First-principles data

formula; space group; system; method; typical nearest-neighbor distance d(Sb–Sb) [Å]; typical nearest-neighbor distance from Sb to Ta [Å]; typical nearest-neighbor distance d(Ta–Ta) [Å]
Ta; Im-3m; randomly placed Sb atoms on Ta sites, 12.0 per 100 lattice sites; PBEsol; 3.35; 2.82; 2.79